DFT results

At the r2SCAN level, monoclinic CaSiO₃(11-1) surface (C2/c, monoclinic) shows a surface energy of 0.85 J/m². At the r2SCAN level, tetragonal LuNi₂Si₂ (I4/mmm, tetragonal) shows a density of 8.12 g/cm³, an energy above competing phases of -56 meV/atom, a cohesive energy of 5.44 eV/atom and a states at Fermi level of 0.59 per eV per atom.